Within r2SCAN+rVV10, a lone In adatom on F/Si(111) with every first-layer Si atom bearing one F (remark: may depend on the cell and k-mesh; an idealized termination) is found to have a nearest-neighbor F distance at the saddle point of the minimum-barrier hop of 2.42 Å, a perpendicular height at the transition state for the most favourable hop, referenced to the clean surface's highest atom of 1.53 Å and a magnitude of the adatom's Hirshfeld spin moment at the transition state of the lowest-barrier hop of 0.00 μ_B.